Crystal & Symmetry & Theory & Static dielectric constant & experimental value \\
\hline
CaHgO2 & R-3m & r2SCANh & 7.0 & - \\
KAl11O17 & P63/mmc & r2SCAN & 7.8 & - \\
Na14Cu7Ti5Sn2O28 & P-1 & r2SCAN+U, with HSE06's ε∞ & 19.1 & - \\
AlMoO2(OH)2 & P21 & r2SCAN+U, with HSE06's ε∞ & 9.8 & - \\
AuScS2 & Pnma & r2SCANh & 15.3 & - \\
Li₅Sc₄TiIr₄InSn₅ & I4̄, no. 82 & r2SCANh & 29.3 & - \\
Al₇O₃(PO₄)₅ & P1, no. 1 & r2SCAN & 4.8 & - \\
h-GdFeO₃ & - & r2SCAN+U, with HSE06's ε∞ & 15.4 & - \\
HfO₂ & C2/m, no. 12 & r2SCAN & 21.8 & HfO2 (phase not stated): static permittivity 25 (gate dielectric) \\
Mn2TiO6 & C2/m & r2SCAN, with HSE06's ε∞ & 36.7 & - \\
Sc₂Si₄O₁₁ & C222₁, no. 20 & r2SCAN & 9.1 & - \\
V₂W₂O₁₁ & P1̄, no. 2 & r2SCAN & 53.4 & - \\
ScC₂O₄N₂H₄F & P4/n, no. 85 & HSE06 & 5.6 & - \\
HgTiO₃ & R3̄, no. 148 & r2SCANh & 29.3 & - \\
MoSe₂ & P6₃/mmc, no. 194 & HSE06+D3 & 13.7 & static permittivity 20 (in the basal plane) \\
ordered Ge₀.₆₂₅Si₀.₃₇₅S₂ & P1, no. 1 & r2SCAN+rVV10 & 6.1 & - \\
Zr₃SeS₅ & Pmn2₁, no. 31 & r2SCAN+rVV10 & 32.5 & - \\
LiNbO₂ & P6₃/mmc, no. 194 & r2SCAN & 14.8 & - \\
Dy2ScAlTeSe5 & Cm & r2SCAN+D4 & 21.9 & - \\
Ba2NbSbO6 & R3 & r2SCAN & 23.2 & - \\
Lu₈Zr₅O₂₂ & Amm2, no. 38 & r2SCAN0 & 10.0 & - \\
RbInTe₂ & I4/mcm, no. 140 & r2SCAN+rVV10 & 9.5 & - \\
TiO(SeO3) & C2/m & r2SCAN+D4 & 29.3 & - \\
RbHf₆(CN₂)₂F₂₁ & Cm, no. 8 & r2SCANh & 9.0 & - \\